Calculated properties

| Crystal | System | Method | Remark | E_a,fwd [eV] | Reverse activation energy [eV] | Reaction energy [eV] |
|---|---|---|---|---|---|---|
| a Ge dangling bond (backed by two Si and one Ge) near the interface of SiO2 on relaxed Si0.5Ge0.5(001) | 0.5 Å into the Si0.5Ge0.5 from interface 2, total charge 0, reaction: Ge-H → bare Ge + H on a nearby anion | HSE | one path at one site in one model; this method missed its lab check | 1.91 | 0.04 | 1.86 |